{"compound": "Sc diffusion in bulk hcp Ru", "method": "RPBE", "remark": "the same calculation in r2SCAN missed its lab check", "total activation energy for diffusion [eV]": 4.46}
{"compound": "cobalt diffusion along the Σ11 (332)[1-10] symmetric tilt grain boundary in face-centered cubic copper", "method": "DFT (PBEsol)", "remark": "the same calculation in r2SCAN missed its lab check", "[1-10] diffusion activation energy, migration plus any defect formation [eV]": 1.38, "[11-3] diffusion activation energy, migration plus any defect formation [eV]": 1.69, "minimum activation energy over directions, referenced to bulk diffusion [eV]": -0.98, "Qgb,min − Q_bulk + E_seg [eV]": -0.98}